DFT results

YAg₂Al (110) surface (Fm-3m), film thickness 7.1 Å; r2SCAN+rVV10 (remark: doubtful: it includes the strain energy of another functional's geometry); E_surf 1.35 J/m2
K₂Cd₂STe₂ (C2/m); PBEsol; Debye temperature from elastic constants 136.6 K
ζ-V₄C₃ (10-11) surface, film thickness 10.0 Å; PBEsol; electronic density of states near the Fermi level (within about 0.2 eV) 0.574 states/eV per atom
Sr₂MgAg (110) surface (P4/mmm), film thickness 8.3 Å; HSE03+SOC; WF 2.59 eV
K2GeF6 (Fm-3m), (111) surface, 14.2 Å film; PBEsol+D3(BJ); E_vac − E_VBM 8.12 eV
WTi₂C₂Si (P6₃/mmc), gallium incorporated on the silicon sublattice, site fraction 1/8; HSE06; electronic density of states near the Fermi level (within about 0.4 eV) 0.346 states/eV per atom
SnInS₂Br (P2₁/m), 2D sheet, 2 layers thick; WC; E_vac − E_CBM 4.53 eV
CoPt₄Pd (110) surface (P4/mmm), film thickness 5.8 Å; r2SCAN; WF 5.32 eV
Ti₃MoNi₂ (P4/mmm), neutral titanium on the nickel site, relative to the pure elements, supercell of 24 atoms; BLYP (remark: doubtful: it includes the strain energy of another functional's geometry); E_form 1.49 eV
Mo₂SSeTe₂ (C2/m), 2D sheet, 1L; r2SCAN+D3(BJ); calculated band-gap energy 1.27 eV
PbSnSSe (11-20) surface (R3m), film thickness 6.3 Å; LDA (remark: doubtful: the cells may differ in a second way, such as a distortion that only some of them made, so their differences needn't come from the stated change); E_vac − E_VBM 4.64 eV
CoNi₂CuPt (C2); PBEsol; V/N 11.6 Å3/atom
CdInSbTe (R3m), Bi substituting for Sb, 1 in 7; PBEsol; calculated HOMO-LUMO energy gap ΔEHL 0.000 eV
Zr₅Ga₄ (P6₃/mcm), hafnium incorporated on the zirconium sublattice (14-fold site), site fraction 1/20; r2SCAN+SOC; electronic density of states near the Fermi level (within about 0.4 eV) 0.844 states/eV per atom
RbAlC₂O₆ (R-3), cobalt incorporated on the aluminum sublattice, site fraction 1/4; PBEsol; substitution energy E_sub 6.38 eV
CsInBr₃ (R-3), aluminum incorporated on the indium sublattice (site 1 of 2), site fraction 1/6; HSE06 (remark: doubtful: it includes the strain energy of another functional's geometry); substitution energy E_sub -0.88 eV
Mg₄Sc₆HfZr (I4/mmm); r2SCAN; electronic density of states near the Fermi level (within about 0.4 eV) 0.999 states/eV per atom; shear modulus (VRH average) 35.86 GPa; VRH-averaged elastic modulus E 89.06 GPa; mixing energy relative to Mg₂Sc₃Hf and Mg₂Sc₃Zr in the P4/mmm structure 0.438 meV/atom; VRH Poisson's ratio 0.242; polycrystalline P-wave velocity 5.305 km s⁻¹
SrZrTeO₆ (P312), tantalum incorporated on the zirconium sublattice, site fraction 1/6; HSE06 (remark: doubtful); net spin magnetisation per cell 0.500 Bohr magnetons; maximum site-projected spin moment 0.170 Bohr magnetons
Y₂MnGa₃ (10-10) surface (P6₃/mmc), film thickness 14.3 Å; r2SCAN+rVV10 (remark: doubtful: it includes the strain energy of another functional's geometry); E_surf 1.32 J/m2
Zr₁₀FeSb₅ (C2), neutral antimony vacancy (next to 2 Fe and 8 Zr), 32-site supercell; PBEsol (remark: doubtful); net spin magnetisation per cell 0.000 Bohr magnetons
SrRuSi₃ (I4mm), neutral ruthenium vacancy, 25-site supercell; PBEsol+DMFT; largest lasting magnetic moment of any d shell in the paramagnetic regime 0.065 Bohr magnetons; largest equal-time local magnetic moment of any d shell 1.367 Bohr magnetons
TiN3Cl3 (P-1), S substituting for Cl (site 2 of 3), 1 in 12; r2SCAN+D3(BJ); lattice parameter along the a axis 5.781 Å; unit cell dimension b 6.582 Å; length of lattice vector c 7.645 Å; mean shortest interatomic distance from the doping site 2.250 Å; relative change in mean atomic volume 0.785 %
Pb₄SnSe₂Te₃ (100) surface (I4mm), film thickness 4.4 Å; HSE06; E_vac − E_CBM 3.30 eV
Ba₂Mg₁₇ (R-3m), neutral barium vacancy, 38-site supercell; vdW-DF-cx; electronic density of states near the Fermi level (within about 0.4 eV) 0.505 states/eV per atom
Pd2InSb (P21/c); LDA; electronic density of states near the Fermi level (within about 0.4 eV) 0.306 states/eV per atom
LaBi2AlO6 (R3); B3LYP; calculated widest DOS gap near the Fermi level EF 4.382 eV; calculated HOMO-LUMO energy gap ΔEHL 4.382 eV
In₂Al₄AsPSb₄ (Cm); SevenNet-0 (machine-learned potential); polycrystalline P-wave velocity 4.008 km s⁻¹; shear sound speed (polycrystalline) 1.958 km s⁻¹; Debye temperature from elastic constants 212.7 K
FeRh2Pt (P4/mmm), neutral Fe vacancy, 32-atom cell; LDA (VWN); electronic density of states near the Fermi level (within about 0.4 eV) 1.129 states/eV per atom; electron spin polarization in an energy window around EF 9.50 %; net spin magnetisation per cell 26.43 Bohr magnetons; maximum site-projected spin moment 3.093 Bohr magnetons
Cu4Zn2Sn2CSe7 (Cm), far pair; PET-OMAD-S (machine-learned potential); defect pairing energy (negative when pairing is favourable) 0.008 eV
Ti₂TaRu₆Al₃ (10-10) surface (P-3m1), film thickness 3.7 Å; PET-OMat-S (machine-learned potential); E_surf 2.61 J/m2
Ti₅Fe₄Rh (P4/mmm); PBEsol; lattice parameter along the a axis 2.939 Å; length of lattice vector c 14.83 Å; density 7.331 g/cm3; average nearest-neighbour interatomic distance 2.533 Å; minimum nearest-neighbour distance 2.510 Å
AgAu₃Al₄S₂Te₆ (P1); r2SCAN (remark: doubtful: it includes the strain energy of another functional's geometry); ΔHf -0.46 eV per atom